Simulation summary

* TiNi<sub>2</sub>Cu in P4/mmm, (110) surface, 8.6 Å film: r²SCAN+rVV10 work function 4.70 eV
* Ta<sub>5</sub>Ti<sub>3</sub>C<sub>8</sub> in R3m, point defect Si<sub>C</sub> (site 8 of 8), 12.5% Si: r²SCAN+SOC density of states within about 0.4 eV of the Fermi level 0.354 states/eV per atom